Simulation summary

ZnO (P63mc) with Ce on 2.78% of the Zn sites (1.2×10²¹ cm⁻³), periodic array of neutral dopants, at the undoped r2SCAN lattice, site symmetry m, no spin-orbit coupling; TASK on r2SCAN geometries (remark: not checked against measurements; another form is close in energy, and other methods may prefer it); mean energy of the lowest majority-spin Ce f level in the conduction band (above the valence band edge): 3.09 eV; bottom of the lowest majority-spin Ce f level in the conduction band (above the valence band edge): 2.96 eV; top of the lowest majority-spin Ce f level in the conduction band (above the valence band edge): 3.19 eV; filling of the lowest majority-spin Ce f level in the conduction band: 94 %; share on Ce of the lowest majority-spin Ce f level in the conduction band: 90 %